Formula, Symmetry, Theory, Calculated volume deformation potential of the minimum direct band gap [eV], Bulk modulus under hydrostatic loading [GPa]
SnGe2O6, C2/c, r2SCAN, -4.61, 76.9